Relaxed structures from a DFT study of interstitial H near the interface of SiO2 on Ge(001)

They can include metastable forms and reference structures, such as a clean host or a free molecule. Learned potentials proposed many of the starting structures, and made any amorphous part.

A periodic cell (Ge96H5O71Si30, charge -1), relaxed in r2SCAN:
202
Lattice="11.3532 0 0 0 11.3532 0 -0.0758 -0.4005 28.642" pbc="T T T"
O 5.579 11.146 0.408
O 11.075 5.609 0.598
Ge 9.821 10.094 0.685
Ge 6.997 6.816 0.847
H 8.855 2.923 0.94
Ge 10.029 4.015 0.867
Ge 6.673 1.053 1.034
Ge 3.653 3.663 1.066
Ge 0.987 6.671 1.124
Ge 4.48 9.964 1.131
Ge 2.011 1.82 1.153
Ge 8.526 5.473 2.212
Ge 11.178 8.548 2.179
Ge 0.08 2.727 2.34
Ge 8.43 11.268 2.3
Ge 5.493 2.72 2.358
Ge 2.686 5.465 2.397
Ge 5.687 8.287 2.357
Ge 2.858 11.268 2.42
Ge 9.812 7.052 3.637
Ge 9.915 1.315 3.679
Ge 7.035 4.142 3.658
Ge 4.176 6.911 3.717
Ge 1.318 9.824 3.675
Ge 7.105 9.762 3.75
Ge 4.247 1.273 3.889
Ge 1.343 4.114 3.895
Ge 8.455 2.72 5.087
Ge 5.622 5.516 5.132
Ge 11.232 5.622 5.12
Ge 2.746 8.379 5.091
Ge 11.283 11.229 5.134
Ge 8.485 8.375 5.187
Ge 5.678 11.178 5.197
Ge 2.793 2.696 5.254
Ge 9.842 4.167 6.528
Ge 4.176 9.777 6.543
Ge 1.34 1.274 6.59
Ge 7.088 1.29 6.566
Ge 4.228 4.128 6.608
Ge 1.341 6.98 6.559
Ge 7.026 6.955 6.553
Ge 9.898 9.804 6.584
Ge 11.278 2.746 7.943
Ge 5.651 2.696 7.995
Ge 2.777 5.557 7.974
Ge 8.441 5.552 7.984
Ge 5.602 8.366 7.954
Ge 11.307 8.395 8.01
Ge 2.771 11.206 7.977
Ge 8.482 11.227 7.987
Ge 4.203 1.268 9.389
Ge 9.889 1.324 9.369
Ge 1.361 4.128 9.39
Ge 7.052 4.13 9.416
Ge 4.2 6.968 9.393
Ge 9.867 6.964 9.413
Ge 1.363 9.819 9.427
Ge 7.021 9.795 9.365
Ge 11.29 -0.068 10.8
Ge 2.782 2.689 10.805
Ge 8.476 2.699 10.806
Ge 5.616 5.547 10.81
Ge 11.305 5.542 10.819
Ge 2.805 8.4 10.803
Ge 8.429 8.403 10.808
Ge 5.617 11.198 10.804
Ge 7.054 1.26 12.198
Ge 4.218 4.1 12.212
Ge 9.904 4.085 12.229
Ge 1.388 6.994 12.196
Ge 7.01 6.983 12.241
Ge 9.827 9.893 12.183
Ge 1.359 1.298 12.267
Ge 4.203 9.801 12.258
Ge 11.3 8.505 13.499
Ge 5.657 2.655 13.609
Ge 2.813 5.542 13.591
Ge 8.455 5.516 13.568
Ge 2.756 -0.156 13.677
Ge 8.417 -0.108 13.709
Ge 11.3 2.693 13.724
Ge 5.588 8.386 13.712
Ge 9.923 7.003 14.808
Ge 4.187 1.282 15.04
Ge 7.091 4.069 15.007
Ge 1.349 4.227 15.063
Ge 4.152 6.957 15.113
Ge 1.353 9.765 15.108
Ge 9.857 1.276 15.178
Ge 6.991 9.8 15.155
Ge 0.388 6.2 16.185
Ge 3.051 3.022 16.299
Ge 5.503 5.311 16.341
Ge 8.708 8.469 16.287
Ge 8.801 3.07 16.446
Ge 2.245 7.862 16.353
Ge 5.537 -0.1 16.526
Ge 11.033 10.912 16.511
H 9.88 4.139 16.615
O 4.231 4.208 16.903
O 9.987 9.533 16.855
O 6.618 1.021 17.369
O 10.856 6.102 17.736
O 2.425 2.353 17.83
O 6.488 5.688 17.788
O 8.26 7.692 17.803
H 2.516 8.188 17.82
O 4.594 10.443 17.822
O 8.371 2.724 18.143
O 5.672 8.076 18.134
O -0.014 -0.013 18.217
Si 6.928 7.093 18.472
Si 7.027 1.963 18.621
O 1.235 4.529 18.725
Si 5.17 9.393 18.921
O 5.869 3.016 18.98
Si 2.194 3.297 19.116
Si 0.112 5.608 19.144
O 8.962 10.666 19.291
Si 10.565 10.762 19.523
O 3.545 3.965 19.663
O 6.443 9.994 19.688
O 0.773 6.875 19.908
O 11.028 9.263 19.911
O 7.24 1.117 19.975
O 10.32 4.906 20.024
O 4.066 8.935 19.989
Si 5.055 3.768 20.131
O 7.245 7.033 20.08
Si 7.644 10.924 20.181
O 1.581 2.437 20.34
O 5.567 5.243 20.464
O 10.867 0.397 20.768
Si 0.479 8.202 20.789
O 9.534 2.636 21.192
Si 6.851 5.887 21.171
Si 9.539 4.253 21.27
O 8.022 4.781 21.257
O 1.853 8.901 21.289
Si 3.393 8.419 21.357
O 5.105 2.984 21.547
O 3.366 6.792 21.454
O 7.903 10.628 21.74
O 1.671 4.579 21.828
Si 10.437 1.473 21.886
Si 1.603 2.934 21.888
O 11.064 7.714 22.133
Si 2.674 5.715 22.459
O 0.345 2.212 22.571
O 10.308 4.679 22.629
O 4.166 9.076 22.616
O 2.873 2.451 22.745
O 6.455 6.374 22.674
Si 4.25 3.285 22.893
Si 8.184 0.06 23.128
O 9.666 0.688 23.072
O 3.876 4.85 23.134
O 7.161 1.297 23.309
O 4.842 0.15 23.517
O 1.79 6.606 23.479
Si 0.378 7.416 23.589
Si 4.337 10.023 23.922
O 5.102 2.727 24.122
Si 9.923 5.147 24.123
O 8.343 5.378 24.097
Si 5.8 1.274 24.175
Si 7.056 6.314 24.199
O 0.634 8.84 24.288
O 7.96 10.365 24.329
O 10.709 6.521 24.451
O 7.503 7.811 24.572
O 2.898 10.207 24.616
O 5.483 9.419 24.905
Si 7.085 9.264 25.13
O 10.229 4.041 25.246
Si 1.645 9.507 25.349
O 6.18 5.683 25.429
O 6.128 0.975 25.729
O 8.375 2.345 26.075
O 0.804 10.573 26.237
O 2.256 8.339 26.282
Si 9.315 3.607 26.52
H 9.646 7.965 26.644
Si 6.933 1.973 26.728
O 7.518 9.338 26.693
O 6.088 3.369 26.838
Si 6.624 4.905 26.816
O 8.257 4.82 26.898
Si 8.64 8.532 27.57
O 10.252 3.265 27.756
Si 0.804 10.838 27.845
Si 2.368 8.271 27.892
O 1.687 0.806 28.124
O 7.178 1.264 28.132
O 6.028 5.632 28.143
H 3.919 3.594 28.264
O 1.838 6.829 28.34
O 3.873 8.611 28.363
O 7.995 7.414 28.51
O 1.432 9.472 28.506
O 10.732 -0.338 28.581

A periodic cell (Ge96H5O71Si30, net moment 1 μB), relaxed in r2SCAN:
202
Lattice="11.3532 0 0 0 11.3532 0 -0.0758 -0.4005 28.642" pbc="T T T"
O 0.141 5.617 0.305
O 5.731 11.092 0.332
Ge 9.804 10.124 0.657
Ge 6.924 6.905 0.784
Ge 10.3 4.425 0.851
Ge 6.669 1.071 1.025
Ge 3.598 3.708 1.027
Ge 4.504 10.034 1.021
Ge 1.96 1.858 1.102
Ge 1.168 6.785 1.144
Ge 8.514 5.595 2.104
Ge 11.178 8.573 2.148
H 8.295 2.737 2.233
Ge 0.007 2.738 2.306
Ge 5.396 2.696 2.311
Ge 5.617 8.324 2.323
Ge 8.435 11.283 2.312
Ge 2.866 11.311 2.357
Ge 2.717 5.47 2.462
Ge 7.44 3.71 3.176
Ge 9.842 7.055 3.621
Ge 1.38 9.806 3.627
Ge 9.951 1.265 3.704
Ge 4.241 6.878 3.748
Ge 7.09 9.757 3.715
Ge 4.217 1.28 3.893
Ge 1.315 4.096 3.881
Ge 8.518 2.676 5.136
Ge 5.731 5.428 5.062
Ge 11.233 5.611 5.123
Ge 2.783 8.365 5.09
Ge 0.004 11.189 5.127
Ge 8.461 8.357 5.165
Ge 5.676 11.178 5.174
Ge 2.776 2.7 5.268
Ge 7.008 6.924 6.536
Ge 1.346 6.985 6.544
Ge 4.186 9.782 6.539
Ge 9.902 9.792 6.545
Ge 1.347 1.266 6.603
Ge 7.07 1.287 6.565
Ge 4.247 4.161 6.567
Ge 9.844 4.18 6.552
Ge 5.627 2.705 7.986
Ge 11.278 2.739 7.954
Ge 2.776 5.559 7.967
Ge 8.434 5.566 7.996
Ge 5.605 8.367 7.951
Ge 11.299 8.391 8.001
Ge 2.78 11.204 7.989
Ge 8.485 11.216 7.969
Ge 4.209 1.266 9.396
Ge 9.884 1.311 9.365
Ge 1.368 4.123 9.39
Ge 7.046 4.124 9.409
Ge 4.201 6.965 9.384
Ge 9.873 6.961 9.418
Ge 1.361 9.811 9.419
Ge 7.029 9.789 9.361
Ge 11.288 -0.078 10.801
Ge 2.782 2.684 10.812
Ge 8.47 2.69 10.803
Ge 5.612 5.542 10.81
Ge 11.308 5.537 10.822
Ge 2.801 8.392 10.803
Ge 8.432 8.4 10.813
Ge 5.623 11.194 10.807
Ge 7.053 1.255 12.203
Ge 4.216 4.097 12.217
Ge 9.902 4.077 12.224
Ge 1.39 6.986 12.2
Ge 7.006 6.978 12.241
Ge 9.828 9.885 12.19
Ge 1.357 1.29 12.269
Ge 4.202 9.796 12.254
Ge 11.3 8.496 13.508
Ge 5.654 2.651 13.614
Ge 2.809 5.535 13.6
Ge 8.453 5.509 13.567
Ge 2.754 -0.164 13.68
Ge 8.415 -0.113 13.713
Ge 11.296 2.688 13.726
Ge 5.581 8.38 13.715
Ge 9.92 6.994 14.812
Ge 4.183 1.277 15.042
Ge 7.087 4.068 15.007
Ge 1.342 4.221 15.072
Ge 4.143 6.954 15.12
Ge 1.349 9.758 15.116
Ge 9.851 1.273 15.177
Ge 6.983 9.798 15.156
Ge 0.373 6.187 16.207
Ge 3.048 3.014 16.308
Ge 5.498 5.308 16.345
Ge 8.701 8.465 16.282
Ge 8.796 3.068 16.445
Ge 2.234 7.854 16.366
Ge 5.531 -0.102 16.533
Ge 11.024 10.911 16.514
H 9.879 4.133 16.606
O 9.981 9.528 16.845
O 4.229 4.202 16.901
O 6.612 1.02 17.372
O 2.439 2.341 17.841
O 6.479 5.687 17.791
O 10.84 6.061 17.754
O 8.263 7.678 17.793
H 2.519 8.188 17.828
O 4.584 10.437 17.82
O 8.365 2.727 18.139
O 5.681 8.083 18.131
O -0.042 -0.008 18.218
Si 6.929 7.091 18.47
Si 7.025 1.963 18.625
O 1.233 4.506 18.735
Si 5.159 9.39 18.924
O 5.866 3.012 18.992
Si 2.203 3.284 19.13
Si 0.123 5.593 19.164
O 8.944 10.636 19.303
Si 10.548 10.752 19.525
O 3.549 3.965 19.675
O 6.414 10.003 19.708
O 0.802 6.878 19.88
O 11.03 9.255 19.895
O 7.249 1.118 19.976
O 4.047 8.913 19.977
Si 5.058 3.765 20.147
O 10.36 4.921 20.102
O 7.253 7.032 20.076
Si 7.629 10.921 20.19
O 1.598 2.418 20.352
O 5.583 5.237 20.475
O 10.845 0.384 20.772
Si 0.479 8.192 20.77
O 9.538 2.637 21.205
Si 6.865 5.891 21.172
Si 9.553 4.251 21.322
O 8.044 4.799 21.289
O 1.841 8.896 21.298
Si 3.382 8.415 21.355
O 3.357 6.79 21.473
O 5.106 2.987 21.568
O 1.664 4.565 21.838
O 7.878 10.641 21.754
Si 10.432 1.463 21.892
Si 1.606 2.918 21.898
O 11.048 7.678 22.099
Si 2.66 5.708 22.47
O 0.349 2.188 22.576
O 4.16 9.094 22.602
O 10.292 4.622 22.719
O 6.465 6.394 22.671
O 2.874 2.446 22.766
Si 4.246 3.288 22.91
Si 8.17 0.068 23.14
O 9.654 0.69 23.083
O 3.864 4.852 23.151
O 7.151 1.302 23.357
O 1.76 6.594 23.485
O 4.828 0.159 23.556
Si 0.351 7.411 23.564
Si 4.324 10.022 23.919
O 5.095 2.737 24.148
Si 5.785 1.281 24.214
Si 9.901 5.158 24.188
O 8.315 5.361 24.151
Si 7.039 6.321 24.198
O 0.601 8.855 24.233
O 7.95 10.365 24.336
O 10.674 6.55 24.454
O 7.506 7.806 24.594
O 2.884 10.19 24.618
O 5.469 9.405 24.896
Si 7.069 9.264 25.121
Si 1.603 9.504 25.307
O 10.217 4.133 25.401
O 6.113 5.709 25.404
O 6.097 0.998 25.783
O 8.303 2.428 26.059
O 2.166 8.311 26.249
O 0.773 10.576 26.204
Si 9.203 3.676 26.582
H 9.65 8.013 26.617
O 7.492 9.358 26.69
Si 6.884 2.032 26.754
Si 6.531 4.958 26.804
O 6.015 3.416 26.859
O 8.163 4.899 26.935
Si 8.63 8.561 27.538
Si 2.439 8.361 27.834
Si 0.793 10.856 27.804
O 9.954 3.234 27.934
O 1.659 0.841 28.074
O 5.929 5.717 28.114
O 7.216 1.417 28.194
H 3.882 3.661 28.236
O 3.943 8.837 28.154
O 2.13 6.923 28.46
O 8.013 7.422 28.477
O 1.448 9.505 28.477
O 10.732 -0.321 28.564

A periodic cell (Ge96H5O71Si30, net moment 1 μB), relaxed in r2SCAN:
202
Lattice="11.3532 0 0 0 11.3532 0 -0.0758 -0.4005 28.642" pbc="T T T"
O 5.57 11.222 0.36
O 11.066 5.712 0.495
Ge 10.423 4.058 0.555
Ge 9.813 10.122 0.662
H 8.892 4.151 0.762
Ge 7.061 6.842 0.83
Ge 6.683 1.08 1.037
Ge 3.655 3.682 1.041
Ge 2.052 1.802 1.135
Ge 1.015 6.727 1.148
Ge 4.503 10.008 1.089
Ge 11.152 8.579 2.177
Ge 0.093 2.698 2.293
Ge 5.703 8.317 2.317
Ge 8.412 11.26 2.3
Ge 5.48 2.74 2.354
Ge 2.678 5.461 2.399
Ge 8.383 5.585 2.444
Ge 2.874 11.266 2.421
Ge 9.868 1.347 3.657
Ge 4.168 6.948 3.69
Ge 9.836 7.109 3.709
Ge 1.307 9.846 3.671
Ge 6.947 4.138 3.753
Ge 7.089 9.773 3.762
Ge 4.237 1.292 3.893
Ge 1.306 4.132 3.878
Ge 8.437 2.739 5.118
Ge 2.737 8.405 5.087
Ge 11.269 11.269 5.117
Ge 2.762 2.712 5.245
Ge 5.554 5.561 5.176
Ge 11.23 5.637 5.151
Ge 8.465 8.419 5.231
Ge 5.666 11.198 5.206
Ge 9.828 4.188 6.549
Ge 4.163 9.797 6.55
Ge 1.321 1.295 6.594
Ge 7.071 1.302 6.587
Ge 4.173 4.151 6.63
Ge 1.343 7.006 6.57
Ge 7.005 6.977 6.572
Ge 9.885 9.857 6.601
Ge 8.467 -0.095 8.018
Ge 5.624 2.721 7.998
Ge 11.266 2.765 7.957
Ge 2.748 5.582 8.007
Ge 8.423 5.574 7.998
Ge 5.585 8.392 7.971
Ge 11.296 8.426 8.009
Ge 2.755 11.225 7.98
Ge 4.186 1.288 9.396
Ge 9.877 1.352 9.39
Ge 7.035 4.147 9.423
Ge 1.336 4.151 9.414
Ge 4.188 6.99 9.408
Ge 9.856 6.992 9.417
Ge 1.352 9.84 9.435
Ge 7.006 9.817 9.382
Ge 5.6 -0.132 10.816
Ge 11.282 -0.047 10.81
Ge 2.769 2.709 10.815
Ge 8.461 2.723 10.82
Ge 5.606 5.567 10.818
Ge 11.282 5.568 10.835
Ge 2.794 8.422 10.814
Ge 8.419 8.425 10.819
Ge 7.044 1.277 12.209
Ge 4.212 4.117 12.217
Ge 9.885 4.109 12.244
Ge 1.378 7.016 12.205
Ge 7.001 7 12.248
Ge 9.817 9.916 12.192
Ge 1.351 1.317 12.278
Ge 4.19 9.823 12.271
Ge 11.294 8.533 13.505
Ge 5.65 2.673 13.617
Ge 8.439 5.536 13.583
Ge 2.808 5.559 13.591
Ge 2.749 -0.132 13.692
Ge 8.408 -0.089 13.723
Ge 11.289 2.712 13.729
Ge 5.581 8.403 13.715
Ge 9.921 7.024 14.804
Ge 7.079 4.084 15.02
Ge 4.189 1.298 15.054
Ge 1.351 4.237 15.06
Ge 4.149 6.971 15.113
Ge 1.343 9.791 15.12
Ge 9.85 1.298 15.189
Ge 6.985 9.808 15.163
Ge 0.399 6.218 16.161
Ge 3.047 3.033 16.309
Ge 2.246 7.882 16.346
Ge 8.71 8.48 16.291
Ge 5.486 5.321 16.35
Ge 5.538 -0.092 16.538
Ge 8.796 3.092 16.459
Ge 11.023 10.936 16.53
H 9.868 4.168 16.623
O 4.211 4.229 16.926
O 9.974 9.558 16.859
O 6.642 1.014 17.37
O 10.88 6.122 17.712
O 2.42 2.346 17.829
O 6.48 5.701 17.785
O 8.274 7.684 17.799
H 2.512 8.193 17.817
O 4.596 10.461 17.838
O 5.693 8.105 18.114
O -0.036 0.007 18.236
O 8.371 2.735 18.152
Si 6.931 7.104 18.464
Si 7.037 1.956 18.629
O 1.287 4.557 18.694
Si 5.175 9.401 18.928
O 5.864 2.993 18.986
Si 2.187 3.29 19.117
Si 0.13 5.601 19.111
O 8.963 10.636 19.335
Si 10.567 10.754 19.545
O 3.544 3.891 19.72
O 6.432 10 19.72
O 10.322 4.846 19.925
O 0.765 6.853 19.916
O 11.058 9.256 19.899
O 7.258 1.114 19.983
O 4.067 8.91 19.978
O 7.234 7.038 20.073
Si 5.068 3.74 20.154
Si 7.642 10.92 20.211
O 1.51 2.457 20.325
O 5.563 5.23 20.445
O 10.873 0.37 20.803
Si 0.488 8.188 20.786
Si 6.853 5.87 21.142
O 9.538 2.617 21.187
Si 9.545 4.235 21.192
O 8.03 4.767 21.195
O 1.867 8.871 21.297
Si 3.408 8.394 21.352
O 3.394 6.768 21.455
O 5.169 2.988 21.589
O 1.68 4.575 21.843
O 7.882 10.641 21.777
Si 10.442 1.467 21.902
Si 1.597 2.932 21.878
O 11.066 7.712 22.133
O 10.34 4.723 22.514
Si 2.695 5.701 22.466
O 0.348 2.214 22.587
O 4.186 9.058 22.607
O 2.891 2.427 22.689
O 6.473 6.34 22.659
Si 4.26 3.26 22.905
O 9.663 0.699 23.096
Si 8.184 0.068 23.162
O 3.881 4.824 23.156
O 7.16 1.301 23.373
O 1.818 6.618 23.475
O 4.861 0.113 23.568
Si 0.394 7.404 23.577
Si 4.354 9.977 23.928
Si 9.964 5.122 24.023
O 8.386 5.345 24.043
Si 5.795 1.25 24.231
O 5.062 2.685 24.167
Si 7.111 6.294 24.163
O 0.617 8.827 24.293
O 10.744 6.475 24.433
O 7.969 10.365 24.366
O 7.562 7.794 24.522
O 2.914 10.157 24.625
O 5.501 9.353 24.903
O 10.275 3.939 25.069
Si 7.106 9.221 25.115
Si 1.639 9.488 25.341
O 6.29 5.671 25.438
O 6.145 0.948 25.79
O 8.454 2.24 26.047
O 0.81 10.568 26.231
O 2.222 8.313 26.288
Si 9.424 3.505 26.371
H 9.729 7.998 26.62
Si 7.01 1.94 26.74
O 7.516 9.246 26.694
O 6.196 3.35 26.822
O 8.407 4.723 26.84
Si 6.767 4.87 26.791
O 10.501 3.131 27.514
Si 8.694 8.506 27.546
Si 0.808 10.844 27.831
Si 2.38 8.296 27.888
O 1.701 0.807 28.109
O 6.182 5.585 28.133
O 7.311 1.334 28.195
H 3.931 3.625 28.243
O 3.888 8.675 28.316
O 1.901 6.851 28.392
O 8.158 7.339 28.509
O 1.426 9.479 28.512
O 10.74 -0.31 28.581

A periodic cell (Ge96H5O71Si30, charge -1), relaxed in r2SCAN:
202
Lattice="11.3532 0 0 0 11.3532 0 -0.0758 -0.4005 28.642" pbc="T T T"
O 8.114 7.819 0.014
O 11.248 5.759 0.44
O 5.626 11.164 0.419
H 7.252 3.874 0.72
Ge 6.847 6.828 0.742
Ge 9.849 10.086 0.694
Ge 10.253 4.364 0.857
Ge 6.656 1.092 1.086
Ge 3.651 3.669 1.118
Ge 4.506 10.001 1.132
Ge 1.992 1.844 1.151
Ge 1.087 6.822 1.211
Ge 7.993 4.895 1.63
Ge 0.056 2.777 2.338
Ge 11.099 8.547 2.29
Ge 8.439 11.281 2.29
Ge 2.696 5.473 2.45
Ge 5.697 8.309 2.377
Ge 2.828 11.265 2.414
Ge 5.41 2.658 2.471
Ge 9.645 6.871 3.507
Ge 9.897 1.342 3.68
Ge 6.986 4.081 3.701
Ge 4.186 6.94 3.743
Ge 1.304 9.828 3.681
Ge 7.139 9.774 3.77
Ge 4.174 1.216 3.949
Ge 1.318 4.148 3.936
Ge 8.474 2.743 5.123
Ge 5.658 5.567 5.145
Ge 11.201 5.694 5.103
Ge 2.742 8.4 5.112
Ge 8.564 8.355 5.141
Ge 11.298 11.263 5.135
Ge 5.681 11.166 5.217
Ge 2.769 2.706 5.281
Ge 9.872 4.205 6.541
Ge 1.327 1.296 6.624
Ge 7.087 1.302 6.577
Ge 4.244 4.152 6.597
Ge 1.343 6.985 6.57
Ge 7.066 7.01 6.554
Ge 4.182 9.779 6.57
Ge 9.896 9.826 6.573
Ge 8.49 -0.111 7.994
Ge 5.651 2.715 7.998
Ge 11.274 2.77 7.97
Ge 2.796 5.576 7.979
Ge 8.448 5.576 7.986
Ge 5.615 8.375 7.972
Ge 11.314 8.422 8.005
Ge 2.774 11.221 7.99
Ge 4.208 1.287 9.397
Ge 9.889 1.339 9.386
Ge 1.376 4.148 9.4
Ge 7.06 4.15 9.416
Ge 4.215 6.977 9.407
Ge 9.877 6.988 9.414
Ge 1.366 9.833 9.437
Ge 7.029 9.813 9.376
Ge 5.623 -0.138 10.811
Ge 11.297 -0.054 10.813
Ge 2.789 2.705 10.817
Ge 8.478 2.719 10.813
Ge 5.628 5.557 10.822
Ge 11.314 5.566 10.821
Ge 2.814 8.414 10.807
Ge 8.439 8.42 10.817
Ge 7.063 1.276 12.204
Ge 4.227 4.112 12.223
Ge 9.912 4.104 12.23
Ge 1.399 7.012 12.201
Ge 7.021 6.995 12.248
Ge 9.837 9.906 12.197
Ge 1.37 1.312 12.281
Ge 4.206 9.818 12.264
Ge -0.036 8.522 13.511
Ge 5.667 2.665 13.616
Ge 8.467 5.532 13.578
Ge 2.816 5.555 13.595
Ge 2.767 -0.141 13.696
Ge 8.424 -0.091 13.717
Ge 11.307 2.712 13.728
Ge 5.59 8.396 13.709
Ge 9.944 7.016 14.814
Ge 7.095 4.081 15.01
Ge 4.206 1.295 15.058
Ge 1.356 4.242 15.072
Ge 4.151 6.973 15.114
Ge 1.359 9.784 15.131
Ge 6.99 9.81 15.148
Ge 9.865 1.299 15.184
Ge 0.396 6.209 16.208
Ge 3.062 3.035 16.305
Ge 5.497 5.32 16.332
Ge 8.721 8.493 16.263
Ge 2.252 7.875 16.368
Ge 5.554 -0.099 16.542
Ge 8.806 3.088 16.454
Ge 11.035 10.94 16.531
H 9.878 4.165 16.624
O 4.23 4.226 16.928
O 9.972 9.573 16.861
O 6.682 0.978 17.383
O 2.44 2.346 17.831
O 6.496 5.706 17.765
O 10.873 6.089 17.765
O 8.288 7.688 17.767
H 2.538 8.197 17.833
O 4.613 10.463 17.854
O 5.712 8.112 18.127
O -0.041 0.007 18.246
O 8.389 2.731 18.154
Si 6.955 7.106 18.44
Si 7.062 1.94 18.629
O 1.308 4.556 18.717
Si 5.186 9.402 18.943
O 5.872 2.965 18.97
Si 2.208 3.284 19.121
Si 0.16 5.598 19.161
O 8.964 10.608 19.358
Si 10.569 10.744 19.553
O 3.564 3.886 19.73
O 6.427 10.005 19.758
O 0.813 6.868 19.924
O 11.075 9.251 19.906
O 7.286 1.114 19.994
O 7.288 7.029 20.041
O 4.073 8.904 19.987
Si 5.096 3.734 20.136
O 10.406 4.863 20.064
Si 7.65 10.916 20.235
O 1.525 2.444 20.321
O 5.615 5.22 20.405
O 10.869 0.357 20.816
Si 0.509 8.193 20.801
Si 6.894 5.873 21.113
O 9.558 2.611 21.223
O 8.076 4.782 21.231
Si 9.583 4.228 21.292
O 1.879 8.887 21.323
Si 3.417 8.398 21.367
O 3.385 6.771 21.462
O 5.203 2.997 21.576
O 1.672 4.563 21.843
O 7.891 10.645 21.803
Si 10.455 1.448 21.926
Si 1.61 2.918 21.873
O 11.078 7.701 22.137
Si 2.684 5.696 22.464
O 0.379 2.18 22.594
O 6.483 6.386 22.6
O 4.205 9.055 22.619
O 2.919 2.424 22.664
O 10.327 4.628 22.677
Si 4.279 3.27 22.881
O 9.677 0.685 23.124
O 3.884 4.828 23.131
Si 8.191 0.063 23.194
O 7.175 1.301 23.402
O 4.868 0.126 23.546
O 1.803 6.595 23.485
Si 0.391 7.403 23.594
Si 4.358 9.996 23.932
O 5.076 2.706 24.144
O 8.349 5.38 24.071
Si 7.057 6.314 24.124
Si 5.79 1.264 24.229
Si 9.924 5.141 24.151
O 0.636 8.828 24.297
O 7.969 10.362 24.396
O 10.723 6.51 24.46
O 7.506 7.799 24.538
O 2.91 10.18 24.606
O 5.491 9.394 24.931
Si 7.092 9.229 25.153
O 10.193 4.083 25.34
O 6.121 5.653 25.282
Si 1.651 9.502 25.348
O 6.07 0.996 25.801
O 8.287 2.404 26.091
O 0.825 10.588 26.226
O 2.251 8.335 26.293
Si 9.205 3.662 26.561
Si 6.52 4.974 26.725
H 9.63 7.867 26.698
O 7.51 9.242 26.722
Si 6.856 2.031 26.776
O 6.005 3.432 26.846
O 8.158 4.897 26.879
Si 8.647 8.48 27.62
Si 0.812 10.866 27.832
O 10.038 3.254 27.869
O 5.89 5.875 27.915
Si 2.435 8.34 27.897
O 1.662 0.859 28.112
O 7.151 1.374 28.199
H 3.985 3.598 28.332
O 3.943 8.729 28.3
O 1.984 6.908 28.446
O 1.48 9.527 28.504
O 10.734 -0.339 28.559
